reaction Ru(CH₂CHCHCH₂)(CO)₃* + O* → Ru(CH₂CHCHCH)(CO)₃* + OH* on Ru(0001) precovered with 10.1 O per nm², surface cell area 1.59 nm²; r2SCAN+rVV10//rev-vdW-DF2 (remark: the same calculation in rev-vdW-DF2 missed its lab check on clean surfaces' barriers; a ligand is bound by another atom than usual); activation barrier from the separately adsorbed reactants 2.05 eV
diffusion of the pair of substitutional Ru and a vacancy on Ni sites along the (011) twin boundary in MnP-type NiSi; GGA-PBEsol (remark: not checked against measurements); migration barrier (along [100]) 2.61 eV; migration barrier (along [01-1]) 2.61 eV; migration barrier in the easiest direction minus the bulk's -0.20 eV; migration barrier in the easiest direction minus the bulk's, plus the segregation energy -0.52 eV
gas-phase dissociative ionization e⁻ + TiCl3(dmae) → TiCl2(dmae) + Cl⁺ + 2 e⁻, dmae: 2-dimethylaminoethoxo; r2SCAN-D4//ωB97X-D3(BJ) (remark: not checked against measurements); thermochemical threshold energy at 0 K 16.94 eV
hexagonal molybdenum monocarbide (No. 187), vacancy-mediated migration of Sn, C-site substitutional–vacancy pair, vacancy also on the C site; r²SCAN; Bader charge of Sn (in the lowest state) -0.03 e; magnetic moment of Sn (in the lowest state) 0 μB; relaxation volume (in the lowest state) 19.4 Å³; shortest Sn-Mo distance (in the lowest state) 2.42 Å; shortest Sn-C distance (in the lowest state) 2.96 Å
reaction Ir(EtCp)(chd)* → Ir(cyclo[CH2CHCHCHCHCH])(EtCp)* + H* on Ir(211) precovered with 1.6 (EtCp) per nm², 1.82 nm² cell, chd: 1,3-cyclohexadiene; rev-vdW-DF2 (remark: this method missed its lab check on clean surfaces' barriers; it binds differently on the clean surface; the clean surface's value is doubtful); energy of the transition state less that on the clean surface, both relative to the gas 2.12 eV
4H-SiC(0001) with one Si–OH bond at every outermost Si atom, band of the bend of OH bonded to Si (mixed with the Si-O stretch of OH bonded to Si; motion of the slab's own bonds; 7 modes per cell) at the reacting site after the step O-H* + HfCl4 → O-HfCl3* + HCl, cell area 1.0 nm²; GGA-PBEsol (remark: an idealized termination; the product may have lower forms); harmonic wavenumber (intensity-weighted mean) 984 cm-1
amorphous ternary oxide containing indium and zinc in a mole ratio of 2 to 1, O atom (bonded to 1 In and 3 Zn; 3.11 Å from the defect) at an O vacancy (charge +2; the missing O was bonded to 1 In and 3 Zn; nearest metals Zn at 1.9 Å, Zn at 2.3 Å, Zn at 2.4 Å, In at 2.5 Å and In at 3.3 Å); r²SCAN (remark: such values missed their lab check; a learned potential made the glass); quadrupole coupling C_Q of ¹⁷O 2.74 MHz; field-gradient asymmetry η 0.42
α-cristobalite SiO₂(101) slab bearing 4.9 single silanols (≡Si-OH) per square nanometer of surface, band of the Si-O stretch of O bonded to Hf and Si (one mode per cell) at the reacting site after the step O-H* + HfCp(NMe2)3 → O-Hf(NMe2)3* + CpH, cell area 1.6 nm²; GGA-PBEsol (remark: such values missed their lab check in r2SCAN+rVV10; the product may have lower forms); harmonic wavenumber 1044 cm-1
hexagonal lanthanum oxide (No. 164), Hf-Al pair (HfLa–AlLa), q = +1, point group C1, approximately Cs; RPBE at r2SCAN's lattice; mean distance from Al to 4 O neighbours (for the defect's Al) 1.817 Å
Na adatom on a free-standing 1H-TaS₂ monolayer with a V_S2 column vacancy (top and bottom S of the same column missing); r2SCAN+rVV10 on rev-vdW-DF2 geometries (remark: this method missed its lab check; noisy, as this method makes the sheet falsely magnetic); energy relative to an adatom on the pristine sheet (at its deepest site) 0.14 eV
bare Pt(111), ordered monolayer of the alkyne C10H18 (R-C≡CH → RCC* + ½ H2, R = octyl); BEEF-vdW on rev-vdW-DF2 geometries (remark: this kind of calculation missed its lab check); packing density with the lowest energy per molecule (out of 3.75, 4.28 and 5) 3.75 molecules/nm²
the aqueous cleavage of the Al-O bond of Al(OH)F(H2O)-OAl(OH)2(H2O) (a cluster model of Al2O3) by HCl, 3 further explicit waters, etchant at 1 mol/L, its parts already together, a path on which the metal first binds the new group; r2SCAN-D4/SMD//B3LYP-D4 (remark: this method missed its lab check; the metal has fewer neighbors than in many solids, so may react far more easily than its film; the metal may hold too few waters; ωB97M-V's barriers on metals are below measured ones; forms with a further bridge, which can be much lower, were left out); Gibbs energy barrier at 25 °C (largest rise from the reactants or any minimum reached first) 66.4 kJ/mol; log10 of the Eyring rate per bond in s⁻¹ (25 °C, 1 mol/L of preassociated etchant) 1.2
one Co adatom at the triangular-microfaceted B step of the Pd(111) surface; transition-state theory on RPBE with PBEsol's prefactor (remark: the same calculation in r2SCAN+rVV10 missed its lab check on barriers; the adatom is metastable, as it's lower once it enters or rearranges the surface; the slab's magnetism may be an artefact; only a scale, as the barrier is under 3 kT); rate per path of hopping on the terrace (250 °C) 1.7e+11 s⁻¹; rate per path of hopping on the terrace (400 °C) 3.2e+11 s⁻¹
wurtzite zinc oxide, vacancy-S pair (VO–SO), N↑ − N↓ equivalent to 0 μB at q = +2 and 1 μB at q = +1, higher-lying local minimum at q = +1; HSE (remark: one charge is never the lowest (negative U); such values missed their lab check); relaxation energy (charge +2, from the geometry of charge +1) 1.26 eV; Huang Rhys factor (charge +2, from the geometry of charge +1) 80; effective phonon energy (charge +2, along the +2/+1 configuration coordinate) 14 meV; effective phonon energy (charge +1, along the +2/+1 configuration coordinate) 15 meV; emission width at 0 K (hole capture at charge +1) 0.40 eV
wurtzite aluminum nitride, Ti-Mg pair (TiAl–MgAl), lowest-energy configuration for each charge state; HSE (remark: not checked against measurements); lowest principal value of the elastic dipole (positive if it expands the crystal) (charge +1, Fermi level at the valence band top) 9.9 eV; middle principal value of the elastic dipole (positive if it expands the crystal) (charge +1, Fermi level at the valence band top) 10.7 eV; highest principal value of the elastic dipole (positive if it expands the crystal) (charge +1, Fermi level at the valence band top) 10.8 eV
wurtzite gallium nitride (No. 186), Si-Mn pair (SiGa–MnGa), charge 0, Cs symmetry, local vibrational mode: the 3rd highest of 8, mainly a stretch of N-Si; HSE06 at r2SCAN's lattice (remark: may lie within the host's longitudinal optical band); harmonic wavenumber 775 cm-1